Formula, Symmetry, System, Functional, Result
Hg₃Mg₂CaO₆, "C2/m, No. 12", -, DFT (LDA), hole mass (harmonic mean over directions) 1.236 m_e
In3Ga3SSe5, -, "Zn substituting for Ga (next to 1 In, 2 S and 1 Se) in a sheet, 1 in 9", BEEF-vdW, ionization energy 5.9 eV
Hf₆O, "R3̄, No. 148", "neutral Hᵢ, oxygen-rich, 28 atoms/cell", SevenNet-0 (machine-learned potential), formation energy -0.5 eV
Ba3Sc2BiO9, P-3m1, "Ca substituting for Ba (site 2 of 2), 1 in 6", DFT (r2SCAN), density of states within about 0.4 eV of the Fermi level 0.603 states/eV per atom
Fe₂GeO₅, "Cmcm, No. 63", "(001) facet, thickness t = 4.7 Å", hybrid DFT (HSE06), net magnetic moment 1.0 μB/atom
Al₂CuPtRu₂, "P4/mmm, No. 123", -, PBEsol+DMFT, largest lasting moment of a d shell in the paramagnet 0.223 μB; largest instantaneous moment of a d shell 1.466 μB; mass enhancement of the quasiparticles 1.249
Co₅Zr₄Sc, "P4/mmm, No. 123", -, hybrid DFT (HSE06), theoretical band gap 0.0 eV
Al₄NiPt₃, "P4/mmm, No. 123", -, MS-B86bl, volume 14 Å³/atom